Within r2SCAN meta-GGA, Mg₅PdAg₂ in No. 55 is found to have a mean Mg Bader volume of 7.0 Å3, a mean Pd Bader volume of 38.1 Å3 and a mean Ag Bader volume of 36.8 Å3.

Within r2SCAN meta-GGA, LaIrCuGe₂ in No. 119 is found to have an ε2 at 0.5 eV excluding the intraband (Drude) term of 56, an ε2 at 0.75 eV excluding the intraband (Drude) term of 39, an ε2 at 1 eV excluding the intraband (Drude) term of 32, an ε2 at 1.25 eV excluding the intraband (Drude) term of 19, an ε2 at 1.5 eV excluding the intraband (Drude) term of 11 and an ε2 at 2 eV excluding the intraband (Drude) term of 13.